Calculated properties

## Y$_2$Ir$_3$PtSi$_4$ in C222, arsenic dopant on a silicon site (site 3 of 3), 1/12 substitution
TM results
DOS within ~0.4 eV of E$_F$: 0.455 states/eV per atom

## Sc$_8$AsPS$_4$ in Amm2
vdW-DF2 results
DOS within ~0.4 eV of E$_F$: 0.635 states/eV per atom

## AuAg12Sn6 in R-3, neutral Ag interstitial, 38-atom cell
r²SCAN+rVV10 results
DOS within ~0.4 eV of E$_F$: 0.278 states/eV per atom

## Zr$_4$WZn$_3$ in P4/mmm
HSE06 results
DOS within ~0.4 eV of E$_F$: 0.548 states/eV per atom

## Ca$_2$PtSi in P2$_1$/m
PBEsol results
DOS within ~0.4 eV of E$_F$: 0.548 states/eV per atom

## Mo3Al8 in C2/m, Mn substituting for Mo (12-fold site), 1 in 9
r²SCAN+rVV10 results
DOS within ~0.4 eV of E$_F$: 0.250 states/eV per atom
spin polarization around the Fermi energy: -6.68 %
net spin magnetic moment per cell: 2.342 Bohr magnetons
highest spin moment of any atom: 2.667 Bohr magnetons

## Li$_3$Ag$_6$Au$_2$ in C2/m
OFR2 results
DOS within ~0.4 eV of E$_F$: 0.267 states/eV per atom

## Mg$_7$In in Fm-3m
HSEsol results
remark: doubtful
DOS within ~0.4 eV of E$_F$: 0.353 states/eV per atom

## Zr$_2$Ga in P6$_3$/mmc
TM results
DOS within ~0.4 eV of E$_F$: 0.944 states/eV per atom

## HfScZr6Sb4P4 in Cm
rev-vdW-DF2 results
DOS within ~0.4 eV of E$_F$: 0.401 states/eV per atom

## NiSn$_2$ in Fm-3m, neutral tin self-interstitial, supercell of 24 atoms
r2SCAN results
remark: doubtful
DOS within ~0.4 eV of E$_F$: 0.461 states/eV per atom

## Sr2RuGaN in P4/mmm, neutral N vacancy, 30-atom cell
rev-vdW-DF2 results
DOS within ~0.4 eV of E$_F$: 0.600 states/eV per atom